Computed values

Langmuir–Hinshelwood step CH₃CH₂OH* + F* → CH₃CH₂O* + HF* on the (110) surface of Mo precovered with 10.7 F per nm², slab cell with a surface area of 1.12 nm² by rev-vdW-DF2 (remark: this method missed its lab check on clean surfaces' barriers; an adsorbed state may be short-lived; the layer has a lower arrangement that the search missed) -> reverse activation barrier from the separately adsorbed products 0.80 eV